Calculated properties

[r2SCAN, by a search for non-collinear orders] MnCo2Ga4 in P4/mmm: net moment with spins free to turn = 0.00 μB per formula unit